Simulation summary

formula	space group	system	method	remark	result
Mg$_7$Y$_3$Ru	P6$_3$/mmc, No. 194	point defect La$_\text{Y}$, 1 in 12	r2SCAN	-	unit cell dimension a 10.24 angstrom; cell parameter along the c axis 6.064 angstrom; avg. dopant–NN distance (2 neighbors) 2.719 angstrom; per-atom volume change ΔV/V$_0$ 0.742 %
AuCuF$_6$	P2$_1$/c, No. 14	-	HISS	-	effective mass of electrons 0.60 m0
MgTiIrPt	I$\bar{4}$m2, No. 119	-	PBEsol	-	Θ$_D$ (elastic) 362.9 K
InAl$_2$NP$_2$	I$\bar{4}$m2, No. 119	(100)-oriented surface, 9.4 Å film	LDA	doubtful: it includes the strain energy of another functional's geometry	specific surface energy 0.83 J m-2
RhCo$_4$	I4/mmm, No. 139	-	BEEF-vdW	-	calculated E$_g$ 0.00 eV
LaYMg$_6$	P4/mmm, No. 123	-	PBEsol	-	mean atomic volume 24.8 Å³ per atom
ThOPo	P4/nmm, No. 129	-	LDA	doubtful: it includes the strain energy of another functional's geometry	formation energy per atom -2.66 eV/atom
Ta$_3$Ag$_2$	I4/mmm, No. 139	-	PBEsol	-	C33 249.3 GPa; C44 89.70 GPa; Poisson's ratio (Hill) 0.321; longitudinal sound speed in the polycrystalline material 4.362 km s⁻¹; S-wave velocity of the polycrystalline material 2.242 km s⁻¹; Θ$_D$ (elastic) 289.7 K
B$_4$PAs$_2$Sb	R3m, No. 160	point defect Si$_\text{B}$ (next to 4 As), 1 in 16	optB88-vdW	doubtful: it includes the strain energy of another functional's geometry	substitution energy 1.82 eV
W$_2$SnS$_5$Te	Cm, No. 8	2D slab, 1 layer	r2SCAN+rVV10	-	average nearest-neighbor distance ⟨d$_{NN}$⟩ 2.467 angstrom; thickness between the outermost atoms 3.503 angstrom; unit cell dimension a 3.347 angstrom; unit-cell edge length b 18.05 angstrom
InGaCrAlO6	R3	-	HSE06	-	net magnetic moment μ 0.30 Bohr magnetons per atom
CaCo$_2$Si$_2$N	I4/mmm, No. 139	(100)-oriented surface, 5.5 Å film	r2SCAN	-	specific surface energy 2.04 J m-2